Calculated properties

trigonal BaSi2, (0001)-plane biaxial strain: +1.5% | DFT-r2SCAN | strain component in the direction normal to (0001): -1.006 %